- iodine loss from adsorbed SiCl₂I₂ (SiCl₂I₂* → SiCl₂I* + I*) on the Si/Ti-terminated C54-TiSi₂(131) slab with bulk axes a < b < c: harmonic transition-state theory on rev-vdW-DF2 (remark: this method missed its lab check on barriers; an adsorbate has partly split; it probably has a faster way to split) log10 k_f(200 °C) in s⁻¹ 12.0, log10 k_f(300 °C) in s⁻¹ 12.0, log10 k_f(400 °C) in s⁻¹ 12.0